Computed values

When the (001) surface of CuV6O15 (space group P-1) (ending in 2 V over O, O, O, O, O, O, O, O, 2 V, Cu, 2 O, 2 O, 2 O, 2 V and V2O2) is calculated with r2SCAN, the vacuum work function is 4.21 eV.
When the (001) blödite-type Na2Ni(SO4)2·4H2O surface (O-terminated, with H beneath) is calculated with r2SCAN+U, the sphere-integrated magnetic moment of the topmost nickel atoms is 1.73 μB.
When the (10-10) BiO6ScW surface (space group P-31c, No. 163) (terminated by Sc (out of ScW), with 2 O, 2 O, W (out of ScW) and 2 O beneath) is calculated with r2SCAN, the outward relaxation of surface Sc atoms relative to the slab center is -0.21 Å.
When an oxygen substitutional on sulfur in BaS3 (space group P-42_1m, No. 113) (site 4e at 0.18 0.68 0.48) is calculated with HSE06, the charge-state transition level (+/0) referenced to the VBM is 0.37 eV and the charge-state transition level (+/0) under the CBM is 2.10 eV.
When the (110) tetragonal S2Si surface (S-terminated, with Si beneath, from the bulk band edges) is calculated with r2SCAN, the ionization potential is 7.63 eV.
We ran r2SCAN with HSE06 band edges on a copper substitutional on beryllium in zinc-blende BeS (remark: further charges may be stable) and found that its number of unpaired electrons per defect of charge 0 is 1 and its number of unpaired electrons per defect of charge -1 is 0.00.
When the (001) La2O9Si3 surface (space group C2/m, No. 12) (terminated by half a plane of O, with 2 O and Si beneath) is calculated with r2SCAN, the surface energy σ is 1.00 J/m².
When the (100) O32TaTi15 surface (space group P-4m2, No. 115) (Ti3TaO8-terminated, with Ti4O8 beneath) is calculated with r2SCAN+U, the vacuum work function is 3.69 eV.
When a hydrogen interstitial in rhombohedral Ca3O5Si (space group R3m, No. 160) is calculated with r2SCAN with HSE06 band edges (remark: The perfect crystal gains by a distortion that a defect or a carrier set off in another calculation, so it is probably unstable at 0 K, and these numbers are for the undistorted form), the charge-state transition level (+/−) referenced to the VBM is 3.09 eV and the charge-state transition level (+/−) under the CBM is 1.73 eV.
When the (110) Cu2O4Y surface (space group I4_1/a, No. 88) (O-terminated, with Y beneath, from the bulk band edges) is calculated with HSE06, the CBM depth below vacuum is 4.39 eV.
When the (100) AsCoTi surface (space group Pnma, No. 62) (Ti-terminated, with Co beneath) is calculated with r2SCAN, the outward relaxation of surface Ti atoms relative to the slab center is -0.38 Å.
We ran HSE06 on the (110) GeO3Sn surface (space group P2_1/c, No. 14) (Sn-terminated, with 2 O beneath, from the bulk band edges) and found that its CBM depth below vacuum is 2.46 eV.